DFT results

IrGa [R-3m] by PET-MAD-S 1.6 (machine-learned potential) -> relative energy vs. the Pnma polymorph -41.07 meV atom⁻¹
HgCl2 [Fm-3m] by rVV10 (remark: doubtful: it includes the strain energy of another functional's geometry) -> relative energy vs. the Pnma polymorph 184.5 meV atom⁻¹
TiPdGe [P-6m2] by DFT-HSE06 (remark: doubtful: it includes the strain energy of another functional's geometry) -> relative energy vs. the Pnma polymorph 74.85 meV atom⁻¹
CO2 (carbon dioxide) [P4_2/mnm] by DFT (LDA) (remark: doubtful: it includes the strain energy of another functional's geometry) -> relative energy vs. the Pnma polymorph -6.31 meV atom⁻¹
ZrPdSi [P6_3mc] by HSEsol (remark: doubtful: it includes the strain energy of another functional's geometry) -> relative energy vs. the Pnma polymorph 138.2 meV atom⁻¹
FeAl (iron monoaluminide) [R-3m] by MEAM (force field) (remark: not the ground state) -> relative energy vs. the Pnma polymorph 84.09 meV atom⁻¹